First-principles data

At the r²SCANh level, Ag15Cd8GaGe8S32 (P1) shows a mean atomic volume of 23.1 A^3/atom. According to r²SCAN+rVV10, Rb4Ag2H3I4F5 (P1) has a mean atomic volume of 25.2 A^3/atom. According to r²SCAN+rVV10, B3ON2F (P212121) has a mean atomic volume of 10.2 A^3/atom. At the r²SCAN level, Y₂BaO₄ (No. 62) shows a mean atomic volume of 15.6 A^3/atom. According to r²SCAN, Al₅Ga₂Ru₆Li₄ (No. 139) has a mean atomic volume of 14.7 A^3/atom. At the r²SCAN level, Zr6Al2O (Fm-3m) shows a mean atomic volume of 19.2 A^3/atom. According to r²SCAN+U, NiH4As2O8 (P2/c) has a mean atomic volume of 10.3 A^3/atom. According to r²SCAN+rVV10, Cs₆O₃Te₂ (No. 221) has a mean atomic volume of 35.5 A^3/atom. At the r²SCAN level, Nb₆SiSb (No. 200) shows a mean atomic volume of 17.6 A^3/atom. At the r²SCAN level, In₃As₅O₁₂ (No. 217) shows a mean atomic volume of 13.6 A^3/atom. According to PBEsol, MgSnGeO4 (Pnma) has a mean atomic volume of 15.7 A^3/atom. According to r²SCAN+rVV10, Tl₂Se (No. 194) has a mean atomic volume of 31.9 A^3/atom. At the HSEsol level, Al₂Mg₂Ba₂Li₂GeSiN₈ (No. 81) shows a mean atomic volume of 12.3 A^3/atom. According to r²SCAN, Sn₄Ag₄La₃ (No. 71) has a mean atomic volume of 25.4 A^3/atom. At the r²SCAN+rVV10 level, Cs₂TeSe₂ (No. 36) shows a mean atomic volume of 38.5 A^3/atom. According to r²SCAN, Cu6GeSi2S9 (Cc) has a mean atomic volume of 17.7 A^3/atom. According to r²SCAN+U, TaMn₂Li₃O₆ (No. 70) has a mean atomic volume of 9.9 A^3/atom. According to r²SCAN+rVV10, Y₂SeS₂ (No. 71) has a mean atomic volume of 27.3 A^3/atom. According to PBEsol, ZrTa4As (P4/nmm) has a mean atomic volume of 18.4 A^3/atom. According to r²SCAN, TaMg₃N₄ (No. 139) has a mean atomic volume of 10.3 A^3/atom. At the r²SCAN level, CuRe₄Ta₁₂S₄ (No. 111) shows a mean atomic volume of 16.7 A^3/atom. At the r²SCAN+rVV10 level, GaNbGe (No. 153) shows a mean atomic volume of 16.2 A^3/atom. According to r²SCAN+rVV10, Sn₂TiO₄ (No. 55) has a mean atomic volume of 15.1 A^3/atom. At the r²SCAN+rVV10 level, In₂AuPdRh (No. 65) shows a mean atomic volume of 16.9 A^3/atom.